DFT results

## NiGaCr4S8 (F-43m), (110) surface, ending in S (out of CrS2) over CrS (out of CrS2), NiGaCr2S4 and CrS2
DFT (r2SCAN) results
γ$_{surf}$: 0.93 J m-2